Nb in Im-3m, In migration by the vacancy mechanism, path: the lowest for long-range travel, on Nb's site, paired with a vacancy of Nb | GGA-PBEsol (remark: this method makes the host too soft in shear; a rival form or path lies close; this method missed its lab check) | Em(ΔV/V0 = -1.5%, hydrostatic strain) 0.698 eV | Em(ΔV/V0 = +1.5%, hydrostatic strain) 0.697 eV | activation energy for migration in the most favorable orientation, (110) biaxial strain of -2% 0.641 eV | activation energy for migration in the most favorable orientation, (110) biaxial strain of +2% 0.626 eV | lowest migration barrier over all orientations with uniaxial stress along [100] giving -1% strain 0.683 eV | lowest migration barrier over all orientations with uniaxial stress along [100] giving +1% strain 0.673 eV
amorphous Si₂N₂O terminated with 1.7 NH₂, 3.4 OH and 3.4 NH groups per nm², etch step (*O)SiF3 + HF(g) → *OH + SiF4(g) (HF breaking the last Si-O back bond, with a neighbouring group of the surface as the proton's relay; once the site has reacted with 2 HF; the site also has a dative bond to *NH2), at the Si initially bonded to F at 1.64, 1.64 and 1.67 Å, N at 1.74 Å and O at 1.77 Å, breaking its 1.77 Å bond, 1.18 nm² cell | HSE06-D3(BJ)//r²SCAN+rVV10 (remark: its edge-sharing tetrahedra may be unusually reactive; one patch of a glass that a learned potential made; one site of one small amorphous model; other bonds change too; the reference surface relaxed to a lower form; the surface is metastable, as it has a lower form) | computed gap between the highest occupied and lowest unoccupied levels of the thin slab, surface states included, after the step and loss of any gaseous product 4.84 eV | highest occupied eigenvalue of the reacted slab, referenced to the vacuum level, with no gas-phase products present -5.65 eV | lowest unoccupied eigenvalue of the reacted slab, referenced to the vacuum level, with no gas-phase products present -0.81 eV
N on O's site near the interface of amorphous HfO2 on amorphous InGaZn4O7, 1.9 Å into the amorphous InGaZn4O7 from interface 2, at a site bonded to 1 Ga + 1 In + 2 Zn | HSE (remark: one site in one model; a metastable level; includes a wider rearrangement of the stack; not converged with the cell's size; this method missed its lab check; includes rebonding) | total mass-weighted displacement, +2/+1 9.3 amu^½ Å
amorphous In-Ga-Zn oxide (In:Ga:Zn = 5:1:6), O atom (bonded to 4 In; 2.49 Å from the defect) at interstitial H (charge +1; as a hydroxyl; nearest metals In at 2.6 Å, In at 2.6 Å, Zn at 2.7 Å, Zn at 2.7 Å and In at 3.0 Å) | HSE06 on r²SCAN geometries (remark: such values missed their lab check; a learned potential made the glass) | ¹⁷O quadrupolar coupling constant C_Q -1.61 MHz
the gas-phase protolysis SiF(OCH3)3 + CH3OH → Si(OCH3)4 + HF | transition-state theory with Eckart tunneling on ωB97M-V//ωB97X-D3(BJ) (remark: this method missed its lab check on rates) | log10 of the reaction efficiency k/k_coll at 100 °C in the high-pressure limit -18.5 | log10 of the reaction efficiency k/k_coll at 200 °C in the high-pressure limit -15.8 | log10 of the reaction efficiency k/k_coll at 300 °C in the high-pressure limit -14.0 | log10 of the reaction efficiency k/k_coll at 400 °C in the high-pressure limit -12.7
AlH(CH₃) on the N(CH₃)₂-modified Al₃Ti(110) slab (aluminum termination, initial N(CH₃)₂ surface density 3.6 per nm²), slab cell with a surface area of 1.4 nm² | rev-vdW-DF2 (remark: the layer rearranges into a higher form than its reference, and a lower one may exist) | shortest Al-Al bond length at the adsorbate/surface interface 2.64 Å | nearest surface Ti distance from adsorbate Al 2.75 Å | nearest surface Ti distance from adsorbate H 1.88 Å | intra-adsorbate Al–C bond length 2.00 Å | intra-adsorbate C–H bond length 1.10 Å | intra-adsorbate Al–H bond length 1.78 Å
a-InZnO (In:Zn = 1:1), O atom (bonded to 3 In and 1 Zn at 2.00 to 2.64 Å), undefected host, quenched structure no. 6 | LAK on r²SCAN geometries (remark: such values missed their lab check; a learned potential made the glass) | ¹⁷O quadrupolar coupling constant C_Q 1.40 MHz
wurtzite Al₀.₆₇Sc₀.₃₃N(0001) capacitor with short-circuited Pt(111) electrodes, 8 cation planes thick, ordered alloy with zigzag chains of the rarer cation, fcc Pt strained to fit the film, abrupt single-domain model, polarized from bottom to top, with one added H atom in the layer of cation plane 5 from the bottom, one per 55 Å², neutral cell, planes counted from the interface that the polarization points away from | r²SCAN+rVV10 (remark: not checked against measurements) | layer-averaged cation Bader charge (cation layer 7) 2.22 e | layer-averaged cation Bader charge (cation layer 8) 2.18 e